{"formula": "Pt2YSi", "sg": "Pnma", "case": "Al(Si) center, substituted fraction x = 1/8", "xc": "r²SCAN+SOC", "density of states within about 0.4 eV of the Fermi level [states/eV per atom]": 0.345}
{"formula": "AlInNi2Pd2Ti2", "sg": "P-4m2", "case": "Ag(Pd) center, substituted fraction x = 1/8", "xc": "vdW-DF-cx", "density of states within about 0.4 eV of the Fermi level [states/eV per atom]": 0.760}
{"formula": "GaMnCu2Se4", "sg": "I-42m", "case": "Zn(Ga) center, substituted fraction x = 1/4", "xc": "DFT-PBEsol", "density of states within about 0.4 eV of the Fermi level [states/eV per atom]": 0.365, "spin polarisation near the Fermi level [%]": 67.99, "net spin moment of the cell [μB]": 15, "largest spin moment on one atom [μB]": 3.792}
{"formula": "LaPtGe2", "sg": "Cmcm", "xc": "DFT-HSE06", "density of states within about 0.4 eV of the Fermi level [states/eV per atom]": 0.308, "shear modulus (Hill average) [GPa]": 52.19, "Young's modulus (Hill average) [GPa]": 135.0, "Poisson's ratio (Hill average)": 0.293, "longitudinal speed of sound in a polycrystal [km/s]": 4.336, "transverse speed of sound in a polycrystal [km/s]": 2.346}
{"formula": "Pd2LaMg10", "sg": "P-1", "case": "neutral V(Mg) center (8-fold site), supercell of 26 atoms", "xc": "r²SCAN+SOC", "density of states within about 0.4 eV of the Fermi level [states/eV per atom]": 0.477}
{"formula": "SnGe11", "sg": "C222", "case": "neutral V(Ge) center (site 2 of 5), supercell of 24 atoms", "xc": "DFT (LDA)", "density of states within about 0.4 eV of the Fermi level [states/eV per atom]": 0.229}
{"formula": "Ru5Nb2Ti3", "sg": "P-1", "case": "Hf(Nb) center, substituted fraction x = 1/6", "xc": "DFT-HSE06", "density of states within about 0.4 eV of the Fermi level [states/eV per atom]": 0.362}
{"formula": "Ti4MgO8", "sg": "I-4m2", "case": "neutral Mg(Ti) center, supercell of 26 atoms", "xc": "GFN1-xTB (tight binding)", "density of states within about 0.4 eV of the Fermi level [states/eV per atom]": 0.698}
{"formula": "BiPt2Sb", "sg": "P-6m2", "case": "neutral V(Bi) center, supercell of 32 atoms", "xc": "DFT (LDA)", "density of states within about 0.4 eV of the Fermi level [states/eV per atom]": 0.517}
{"formula": "NbSn2S6", "sg": "C2/m", "case": "Pb substituting for Sn, 1 in 12", "xc": "DFT-r2SCAN", "remark": "doubtful: the cells may differ in a second way, such as a distortion that only some of them made, so their differences needn't come from the stated change", "density of states within about 0.4 eV of the Fermi level [states/eV per atom]": 0.236}
{"formula": "SnCu3", "sg": "P6_3/mmc", "case": "Mn(Cu) center, substituted fraction x = 1/18", "xc": "DFT-PBEsol", "density of states within about 0.4 eV of the Fermi level [states/eV per atom]": 0.320, "spin polarisation near the Fermi level [%]": -9.95, "net spin moment of the cell [μB]": 3.411, "largest spin moment on one atom [μB]": 3.272}
{"formula": "Ni2Au2In", "sg": "C2/c", "case": "Hg substituting for Au (next to 2 Au, 2 In and 6 Ni), 1 in 12", "xc": "DFT-r2SCAN", "density of states within about 0.4 eV of the Fermi level [states/eV per atom]": 0.601}
{"formula": "Sc4NS", "sg": "C2/m", "case": "P(S) center, substituted fraction x = 1/6", "xc": "DFT (LDA)", "density of states within about 0.4 eV of the Fermi level [states/eV per atom]": 0.695}
{"formula": "Pt2CoFe5", "sg": "I4/mmm", "case": "neutral Pt(Co) center, supercell of 32 atoms", "xc": "DFT-PBEsol", "density of states within about 0.4 eV of the Fermi level [states/eV per atom]": 1.156, "spin polarisation near the Fermi level [%]": -21.38, "net spin moment of the cell [μB]": 59.54, "largest spin moment on one atom [μB]": 2.670}
{"formula": "Mo5Nb", "sg": "C2/m", "xc": "SG4", "density of states within about 0.4 eV of the Fermi level [states/eV per atom]": 0.584}
{"formula": "AlZr4N3", "sg": "P6_3/mmc", "case": "S(N) center (site 1 of 2), substituted fraction x = 1/18", "xc": "DFT-r2SCAN", "density of states within about 0.4 eV of the Fermi level [states/eV per atom]": 0.286}
{"formula": "Y6Ge2SbSe3", "sg": "P-1", "case": "neutral Sb-on-Se antisite (site 1 of 2), 36-atom cell", "xc": "DFT-PBEsol", "density of states within about 0.4 eV of the Fermi level [states/eV per atom]": 0.216}
{"formula": "Ga4CuRh3La2", "sg": "P-4m2", "xc": "DFT-r2SCAN", "density of states within about 0.4 eV of the Fermi level [states/eV per atom]": 0.661}
{"formula": "Ni2Nb", "sg": "I4/mmm", "case": "neutral V(Ni) center, supercell of 27 atoms", "xc": "DFT (LDA)", "density of states within about 0.4 eV of the Fermi level [states/eV per atom]": 0.680}
{"formula": "Pt4Ni3Co", "sg": "P1", "xc": "DFT-HSE06", "density of states within about 0.4 eV of the Fermi level [states/eV per atom]": 0.285, "spin polarisation near the Fermi level [%]": -16.70, "largest spin moment on one atom [μB]": 2.327}
{"formula": "Zr12HfMg3", "sg": "P4/mmm", "case": "Ca(Mg) center (site 1 of 2), substituted fraction x = 1/6", "xc": "DFT-PBEsol", "density of states within about 0.4 eV of the Fermi level [states/eV per atom]": 1.153}
{"formula": "Zn2Cu5CdAu8", "sg": "Cm", "case": "far configuration", "xc": "DFT-HSE06", "density of states within about 0.4 eV of the Fermi level [states/eV per atom]": 0.229}
{"formula": "Ni2PdS4", "sg": "I4_1/amd", "case": "Zn(Ni) center, substituted fraction x = 1/8", "xc": "DFT-HSE06", "density of states within about 0.4 eV of the Fermi level [states/eV per atom]": 0.284}
{"formula": "Cu6Pt", "sg": "R-3m", "case": "neutral V(Cu) center (site 1 of 3), supercell of 28 atoms", "xc": "DFT-PBEsol", "density of states within about 0.4 eV of the Fermi level [states/eV per atom]": 0.326}